First-principles data

When NbCoBaO5 (space group C2/c) is calculated with r²SCAN+U, the EFG tensor eigenvalue Vzz for Ba is 17.6 ×10²¹ V/m², the Ba-site field-gradient asymmetry parameter is 0.06, the magnitude of e²qQ/h at the Ba site is 100 MHz, the highest NQR transition frequency for Ba is 50.3 MHz, the EFG tensor eigenvalue Vzz for Co is -14.4 ×10²¹ V/m² and the Co-site field-gradient asymmetry parameter is 0.62.

We ran r2SCAN meta-GGA on InMg2Sc (space group Amm2) and found that its EFG tensor eigenvalue Vzz for Sc is -1.69 ×10²¹ V/m², its Sc-site field-gradient asymmetry parameter is 0.34, its magnitude of e²qQ/h at the Sc site is 8.98 MHz and its highest NQR transition frequency for Sc is 1.90 MHz.

We ran r2SCAN meta-GGA on TaPd5P (space group P4/mmm) and found that its EFG tensor eigenvalue Vzz for Ta is 8.05 ×10²¹ V/m², its Ta-site field-gradient asymmetry parameter is 0.00, its magnitude of e²qQ/h at the Ta site is 617 MHz, its highest NQR transition frequency for Ta is 132 MHz, its EFG tensor eigenvalue Vzz for P is 4.38 ×10²¹ V/m² and its P-site field-gradient asymmetry parameter is 0.00.

When Y2Ru5GeB2 (space group P4/mbm) is calculated with r2SCAN meta-GGA, the EFG tensor eigenvalue Vzz for Y is 11.5 ×10²¹ V/m², the Y-site field-gradient asymmetry parameter is 0.74, the EFG tensor eigenvalue Vzz for Ge is 8.27 ×10²¹ V/m², the Ge-site field-gradient asymmetry parameter is 0.00, the magnitude of e²qQ/h at the Ge site is 39.2 MHz and the highest NQR transition frequency for Ge is 6.53 MHz.

When Sr(NH2)2 (space group I41/amd) is calculated with r2SCAN meta-GGA, the EFG tensor eigenvalue Vzz for Sr is -3.96 ×10²¹ V/m², the Sr-site field-gradient asymmetry parameter is 0.00, the magnitude of e²qQ/h at the Sr site is 29.2 MHz, the highest NQR transition frequency for Sr is 4.86 MHz, the EFG tensor eigenvalue Vzz for N is -7.75 ×10²¹ V/m² and the N-site field-gradient asymmetry parameter is 0.80.

We ran r2SCAN meta-GGA on Li2BaSiO4 (space group P63cm) and found that its EFG tensor eigenvalue Vzz for Ba is -19.3 ×10²¹ V/m², its Ba-site field-gradient asymmetry parameter is 0.75, its magnitude of e²qQ/h at the Ba site is 110 MHz and its highest NQR transition frequency for Ba is 60.2 MHz.

We ran r2SCAN meta-GGA on Zn3Pd2La (space group P6/mmm) and found that its EFG tensor eigenvalue Vzz for La is 16.7 ×10²¹ V/m², its La-site field-gradient asymmetry parameter is 0.00, its magnitude of e²qQ/h at the La site is 83.0 MHz, its highest NQR transition frequency for La is 17.8 MHz, its EFG tensor eigenvalue Vzz for Zn is 5.59 ×10²¹ V/m² and its Zn-site field-gradient asymmetry parameter is 0.78.

We ran r²SCAN+rVV10 on C14H15BrO4S (space group P-1) and found that its EFG tensor eigenvalue Vzz for S is -20.0 ×10²¹ V/m², its S-site field-gradient asymmetry parameter is 0.22, its magnitude of e²qQ/h at the S site is 33.6 MHz, its highest NQR transition frequency for S is 16.9 MHz, its EFG tensor eigenvalue Vzz for Br is 73.2 ×10²¹ V/m² and its Br-site field-gradient asymmetry parameter is 0.07.

When HfTi2Ni2 (space group P4/mbm) is calculated with r2SCAN meta-GGA, the EFG tensor eigenvalue Vzz for Hf is 24.6 ×10²¹ V/m², the Hf-site field-gradient asymmetry parameter is 0.00, the magnitude of e²qQ/h at the Hf site is 2008 MHz, the highest NQR transition frequency for Hf is 430 MHz, the EFG tensor eigenvalue Vzz for Ti is -2.06 ×10²¹ V/m² and the Ti-site field-gradient asymmetry parameter is 0.73.

We ran r2SCAN meta-GGA on PaO2HSe (space group P21/m) and found that its EFG tensor eigenvalue Vzz for H is 3.91 ×10²¹ V/m², its H-site field-gradient asymmetry parameter is 0.02, its magnitude of e²qQ/h at the H site is 0.270 MHz, its highest NQR transition frequency for H is 0.204 MHz, its EFG tensor eigenvalue Vzz for Se is 2.77 ×10²¹ V/m² and its Se-site field-gradient asymmetry parameter is 0.48.

We ran r²SCAN+rVV10 on C4H8F2O6Pb2S2 (space group C2/c) and found that its EFG tensor eigenvalue Vzz for Pb is 7.82 ×10²¹ V/m², its Pb-site field-gradient asymmetry parameter is 0.57, its EFG tensor eigenvalue Vzz for S is -2.97 ×10²¹ V/m², its S-site field-gradient asymmetry parameter is 0.13, its magnitude of e²qQ/h at the S site is 4.98 MHz and its highest NQR transition frequency for S is 2.50 MHz.

We ran r²SCAN+rVV10 on ZrLa2Cs2Se6 (space group C2/m) and found that its EFG tensor eigenvalue Vzz for Cs is -10.2 ×10²¹ V/m², its Cs-site field-gradient asymmetry parameter is 0.20, its magnitude of e²qQ/h at the Cs site is 0.846 MHz, its highest NQR transition frequency for Cs is 0.181 MHz, its EFG tensor eigenvalue Vzz for La is 4.90 ×10²¹ V/m² and its La-site field-gradient asymmetry parameter is 0.02.

We ran r2SCAN meta-GGA on Al3Hf5N (space group P63/mcm) and found that its EFG tensor eigenvalue Vzz for Al is 1.72 ×10²¹ V/m², its Al-site field-gradient asymmetry parameter is 0.02, its magnitude of e²qQ/h at the Al site is 6.09 MHz, its highest NQR transition frequency for Al is 1.83 MHz, its EFG tensor eigenvalue Vzz for N is -1.42 ×10²¹ V/m² and its N-site field-gradient asymmetry parameter is 0.00.

When In3Au6Ca2 (space group Cmmm) is calculated with r2SCAN meta-GGA, the EFG tensor eigenvalue Vzz for Ca is -1.66 ×10²¹ V/m², the Ca-site field-gradient asymmetry parameter is 0.47, the magnitude of e²qQ/h at the Ca site is 1.64 MHz and the highest NQR transition frequency for Ca is 0.343 MHz.

We ran r²SCAN+U on BaNd2CuO5 (space group P4/mbm) and found that its EFG tensor eigenvalue Vzz for Ba is -7.50 ×10²¹ V/m², its Ba-site field-gradient asymmetry parameter is 0.00, its magnitude of e²qQ/h at the Ba site is 42.8 MHz, its highest NQR transition frequency for Ba is 21.4 MHz, its EFG tensor eigenvalue Vzz for Cu is 1.25 ×10²¹ V/m² and its Cu-site field-gradient asymmetry parameter is 0.83.

When CoCrB2O6 (space group R-3) is calculated with r²SCAN+U, the EFG tensor eigenvalue Vzz for Co is -1.24 ×10²¹ V/m², the Co-site field-gradient asymmetry parameter is 0.77, the magnitude of e²qQ/h at the Co site is 12.5 MHz, the highest NQR transition frequency for Co is 2.52 MHz, the EFG tensor eigenvalue Vzz for Cr is -1.37 ×10²¹ V/m² and the Cr-site field-gradient asymmetry parameter is 0.08.

When Fe2RbCl8 (space group C2/m) is calculated with r²SCAN+U+rVV10, the EFG tensor eigenvalue Vzz for Rb is 2.33 ×10²¹ V/m², the Rb-site field-gradient asymmetry parameter is 0.59, the magnitude of e²qQ/h at the Rb site is 7.51 MHz, the highest NQR transition frequency for Rb is 3.96 MHz, the EFG tensor eigenvalue Vzz for Fe is 5.17 ×10²¹ V/m² and the Fe-site field-gradient asymmetry parameter is 0.27.

When RhLa2Si2 (space group C2/m) is calculated with r2SCAN meta-GGA, the EFG tensor eigenvalue Vzz for Rh is 15.6 ×10²¹ V/m² and the Rh-site field-gradient asymmetry parameter is 0.13.

When InCdKBr6 (space group P-31c) is calculated with r²SCAN+rVV10, the EFG tensor eigenvalue Vzz for In is -0.37 ×10²¹ V/m², the In-site field-gradient asymmetry parameter is 0.00, the magnitude of e²qQ/h at the In site is 6.92 MHz, the highest NQR transition frequency for In is 1.15 MHz, the EFG tensor eigenvalue Vzz for Br is -21.9 ×10²¹ V/m² and the Br-site field-gradient asymmetry parameter is 0.85.

We ran r²SCAN+rVV10 on Na3Rb2I5 (space group C2/m) and found that its EFG tensor eigenvalue Vzz for Rb is -0.59 ×10²¹ V/m², its Rb-site field-gradient asymmetry parameter is 0.08, its magnitude of e²qQ/h at the Rb site is 1.92 MHz and its highest NQR transition frequency for Rb is 0.959 MHz.

When OsAcH5 (space group Cmcm) is calculated with r2SCAN meta-GGA, the EFG tensor eigenvalue Vzz for Ac is -11.4 ×10²¹ V/m² and the Ac-site field-gradient asymmetry parameter is 0.90.

We ran r²SCAN+U on CuAgCs2F6 (space group I4/mmm) and found that its EFG tensor eigenvalue Vzz for Cs is 0.07 ×10²¹ V/m², its Cs-site field-gradient asymmetry parameter is 0.00, its magnitude of e²qQ/h at the Cs site is 0.0058 MHz, its highest NQR transition frequency for Cs is 0.0012 MHz, its EFG tensor eigenvalue Vzz for Ag is 12.9 ×10²¹ V/m² and its Ag-site field-gradient asymmetry parameter is 0.00.

We ran r2SCAN meta-GGA on ScCo3Al2 (space group P-3m1) and found that its EFG tensor eigenvalue Vzz for Sc is 0.41 ×10²¹ V/m², its Sc-site field-gradient asymmetry parameter is 0.85, its magnitude of e²qQ/h at the Sc site is 2.19 MHz and its highest NQR transition frequency for Sc is 0.434 MHz.

When Pd9Nb2Y (space group I4/mmm) is calculated with r2SCAN meta-GGA, the EFG tensor eigenvalue Vzz for Y is -3.78 ×10²¹ V/m², the Y-site field-gradient asymmetry parameter is 0.00, the EFG tensor eigenvalue Vzz for Nb is -4.33 ×10²¹ V/m², the Nb-site field-gradient asymmetry parameter is 0.00, the magnitude of e²qQ/h at the Nb site is 33.5 MHz and the highest NQR transition frequency for Nb is 5.58 MHz.

We ran r²SCAN+rVV10 on NiSr3 (space group Cmcm) and found that its EFG tensor eigenvalue Vzz for Ni is -2.32 ×10²¹ V/m², its Ni-site field-gradient asymmetry parameter is 0.40, its magnitude of e²qQ/h at the Ni site is 9.07 MHz and its highest NQR transition frequency for Ni is 4.66 MHz.

We ran r2SCAN meta-GGA on Zr3Fe7ZnAl (space group R3m) and found that its EFG tensor eigenvalue Vzz for Zn is -2.68 ×10²¹ V/m², its Zn-site field-gradient asymmetry parameter is 0.00, its magnitude of e²qQ/h at the Zn site is 7.90 MHz, its highest NQR transition frequency for Zn is 2.37 MHz, its EFG tensor eigenvalue Vzz for Al is 0.04 ×10²¹ V/m² and its Al-site field-gradient asymmetry parameter is 0.00.

We ran r²SCAN+rVV10 on Au2BaSiSeS3 (space group P1) and found that its EFG tensor eigenvalue Vzz for Se is -25.5 ×10²¹ V/m² and its Se-site field-gradient asymmetry parameter is 0.60.

We ran r2SCAN meta-GGA on BiPd9Ca2 (space group P4/mmm) and found that its EFG tensor eigenvalue Vzz for Ca is 0.22 ×10²¹ V/m², its Ca-site field-gradient asymmetry parameter is 0.00, its magnitude of e²qQ/h at the Ca site is 0.219 MHz, its highest NQR transition frequency for Ca is 0.047 MHz, its EFG tensor eigenvalue Vzz for Bi is -6.33 ×10²¹ V/m² and its Bi-site field-gradient asymmetry parameter is 0.00.

When FeNi2B (space group Pnma) is calculated with r2SCAN meta-GGA, the EFG tensor eigenvalue Vzz for Fe is -4.29 ×10²¹ V/m², the Fe-site field-gradient asymmetry parameter is 0.45, the EFG tensor eigenvalue Vzz for Ni is 1.59 ×10²¹ V/m², the Ni-site field-gradient asymmetry parameter is 0.46, the magnitude of e²qQ/h at the Ni site is 6.23 MHz and the highest NQR transition frequency for Ni is 3.22 MHz.

We ran r2SCAN meta-GGA on CoHf3Ge3 (space group C2/m) and found that its EFG tensor eigenvalue Vzz for Co is -4.60 ×10²¹ V/m², its Co-site field-gradient asymmetry parameter is 0.19, its magnitude of e²qQ/h at the Co site is 46.7 MHz and its highest NQR transition frequency for Co is 9.97 MHz.

When SnCrSe3 (space group R-3) is calculated with r²SCAN+rVV10, the EFG tensor eigenvalue Vzz for Se is 24.2 ×10²¹ V/m² and the Se-site field-gradient asymmetry parameter is 0.28.

We ran r2SCAN meta-GGA on CdScO5As (space group C2/c) and found that its EFG tensor eigenvalue Vzz for Cd is -19.6 ×10²¹ V/m², its Cd-site field-gradient asymmetry parameter is 0.63, its EFG tensor eigenvalue Vzz for Sc is -9.05 ×10²¹ V/m², its Sc-site field-gradient asymmetry parameter is 0.17, its magnitude of e²qQ/h at the Sc site is 48.1 MHz and its highest NQR transition frequency for Sc is 10.3 MHz.